gallium niobate (space group F4̄3m, No. 216), uniaxially strained by +1.5% along [110], zero transverse strain by r2SCAN -> energy relative to the unstrained cell 2.161 meV/atom, uniaxial stress, positive in tension 1.844 GPa